Calculated properties

formula	case	theory	remark	result
isolated neutral P–Cr atom pair	lowest electronic state found, head-on collision, by centre-of-mass energy	scalar-relativistic Hartree-Fock	not checked against measurements	distance of closest approach (at 1000 eV) 0.4549 Å; distance of closest approach (at 3000 eV) 0.2988 Å
O_i in a-In-Ga-O (In:Ga = 1:2)	charge -2, as an oxide ion, with O bonded to Ga at 1.80 Å, Ga at 1.85 Å, In at 2.25 Å	r2SCAN	a learned potential made the glass	highest harmonic wavenumber of the defect's atoms, with the host held 711 cm-1; Bader charge of that O -1.30 e
NiCl2(10-14) with one added NiCl2 unit	reaction Ni* + 2 Cl* + 2 pyridine(g) → NiCl2(py)2(g) (py = pyridine) at the added Ni atom (originally bonded to 4 Cl), 1.44 nm² cell	r²SCAN+rVV10	not checked against measurements; a structure isn't fully relaxed; another spin state is close in energy	overall reaction energy per atom removed -1.25 eV
hydroxylated monoclinic ZrO2(-111), with 4.5 bridging OH per nm²	reaction O-H* + SiMe3(NMe2) → O-SiMe3* + HNMe2 (SiMe3(NMe2) = (dimethylamino)trimethylsilane), 1.33 nm² cell, gas at 10 Pa	transition-state theory on HSE06-D3(BJ)//r²SCAN+rVV10	r2SCAN+rVV10 missed its lab check on sticking probabilities; includes a rearrangement of the surface	log10 of the net rate per site in s⁻¹, ignoring competing reactions (150 °C) 0.0; log10 of the net rate per site in s⁻¹, ignoring competing reactions (250 °C) -0.4; log10 of the net rate per site in s⁻¹, ignoring competing reactions (350 °C) -0.8; log10 of the net rate per site in s⁻¹, ignoring competing reactions (450 °C) -1.1
amorphous In-Ga-Zn oxide (In:Ga:Zn = 1:1:2)	O atom (bonded to 1 Ga and 3 Zn; 2.78 Å from the defect) at an O vacancy holding one H (charge +1; as H on metal; the missing O was bonded to 1 In, 1 Ga and 2 Zn; nearest metals Zn at 1.6 Å, In at 2.0 Å, Ga at 2.5 Å, Zn at 3.1 Å and Zn at 3.3 Å)	r2SCAN	not checked against measurements; a learned potential made the glass; includes a lasting rearrangement of the glass; without the cell's charged background, about 0.2 eV higher per unit of positive charge; with the core hole its sign may differ	initial-state O 1s binding-energy shift (relative to its element's mean in the defect-free film) -0.24 eV; initial-state O 1s binding-energy shift (relative to the same atom without the defect) -0.15 eV
electron-impact dissociative attachment of MoF2Cl3 gas forming MoFCl3 and F⁻	-	ωB97M-V//ωB97X-D3(BJ)	not checked against measurements	thermochemical threshold energy at 0 K 0.08 eV
gas-phase dissociation AlMePh → AlMe + Ph	-	PBE0-D3(BJ)//ωB97X-D3(BJ)	not checked against measurements	bond dissociation energy at 0 K 2.40 eV
gas-phase dissociative electron attachment e⁻ + GeH2Me → GeHMe + H⁻	-	B2GP-PLYP-D3(BJ)//ωB97X-D3(BJ)	not checked against measurements	thermochemical threshold energy at 0 K 1.83 eV
O3 on aminated monoclinic HfO2(001) bearing 3.8 nm⁻² bridging NH2 and 3.8 nm⁻² bridging OH	coverage 0.95 per nm², intact	ωB97M-V//r²SCAN+rVV10	not checked against measurements; the surface is metastable, as it has a lower form; at best metastable, as a reacted form is lower in r2SCAN+rVV10; a bond of the surface opens	adsorption energy (negative if bound) -1.48 eV
(11-20)-cut slab of B4 (wurtzite, P63mc) AlN with 5 cationic layers and vacuum on both sides	bare	LDA on r²SCAN+rVV10 geometries	not checked against measurements	surface energy (mean of both faces) 2.59 J/m²; energy relative to the bulk wurtzite (P63mc) phase 862.1 meV per cation; magnitude of the difference between its faces' vacuum levels 0.00 eV
a-InGaO (In:Ga = 2:1)	In atom (neighbours O at 2.03, 2.11, 2.11, 2.21 and 2.23 Å; nearest metal Ga at 2.97 Å; 4.57 Å from the defect) at an O vacancy (charge +1; the missing O was bonded to 2 In and 2 Ga; nearest metals In at 1.8 Å, Ga at 2.0 Å, In at 2.3 Å, Ga at 2.8 Å and Ga at 3.4 Å)	r2SCAN	a learned potential made the glass; it may ionize in a larger cell; this form is never the stable one in HSE06	net s spin on the atom (in its PAW sphere) 0.004 electrons; net p spin on the atom (in its PAW sphere) 0.002 electrons; net d spin on the atom (in its PAW sphere) 0.000 electrons
amorphous Si3N4 with 4.3 NH2 and 4.3 NH per 100 Å² of surface	1-octanethiol adsorbed, 2.33 nm² cell	transition-state theory on r²SCAN+rVV10	not checked against measurements; one patch of a glass that a learned potential made; the slab has a lower form	Arrhenius activation energy of molecular desorption (250 °C) 0.94 eV; log10 of the prefactor of molecular desorption in s⁻¹ (250 °C) 19.3; log10 of the rate constant of molecular desorption in s⁻¹ (150 °C) 8.1; log10 of the rate constant of molecular desorption in s⁻¹ (250 °C) 10.2; log10 of the rate constant of molecular desorption in s⁻¹ (350 °C) 11.7; log10 of the rate constant of molecular desorption in s⁻¹ (450 °C) 12.7
N on O's site in amorphous In-Ga-Zn oxide (In:Ga:Zn = 3:2:1)	at an O site originally bonded to Ga at 1.88 Å, Ga at 1.89 Å, In at 2.25 Å, In at 2.29 Å	r2SCAN	a learned potential made the glass; not checked against measurements, and a related check on crystals missed; a single hole may be bound too weakly; one site in one model	effective correlation energy U -0.01 eV
reaction Ru(CH2CHCH2)2(cod)(g) + 39 O3(g) → Ru(s) + 14 CO2(g) + 39 O2(g) + 11 H2O(g)	cod: 1,5-cyclooctadiene	ωB97M(2) with measured sublimation enthalpies	the same calculation in ωB97M-V missed its lab check	reaction enthalpy at 298 K -157.16 eV
gas-phase reaction RhBr2 → RhBr + Br	-	a collision-limit estimate on PBE0-D3(BJ)	not checked against measurements; spin-orbit coupling is treated only roughly	log10 of an upper bound on the high-pressure rate constant in s⁻¹ (200 °C) -12.2; log10 of an upper bound on the high-pressure rate constant in s⁻¹ (300 °C) -7.2; log10 of an upper bound on the high-pressure rate constant in s⁻¹ (400 °C) -3.7
H⁻ formation from gaseous CH3CHF by electron-induced ion-pair dissociation, leaving C2H3F⁺	parent molecule: 1-fluoroethyl radical	ωB97M-V//ωB97X-D3(BJ)	not checked against measurements	thermochemical threshold energy at 0 K 10.86 eV